Computed values

HSE06 + SOC predicts that electrons in Ba2In2O5 (P4/mmm) has a Seebeck coefficient at 900 K (doping 1e+18 per cm³) of -462 μV/K, a Seebeck coefficient at 900 K (doping 1e+19 per cm³) of -268 μV/K and a Seebeck coefficient at 900 K (doping 1e+20 per cm³) of -104 μV/K.
r2SCAN+rVV10 gives AgCsS3Te (P21/c) a highest phonon frequency of 372 cm-1, a highest longitudinal phonon frequency at gamma of 372 cm-1, a mean phonon frequency of 147 cm-1, a Debye temperature of the mean phonon frequency of 283 K, a widest phonon gap of 78 cm-1 and a zero point energy of 27.4 meV/atom.